Computed values

Task: estimate the GGA-PBEsol result for CuCd3Ti8 in C2/m (remark: doubtful: the cell and its end members may not have kept one structure).
Answer: mixing enthalpy with respect to I4/mmm Ti2Cu and I4/mmm Ti2Cd 37.79 meV per atom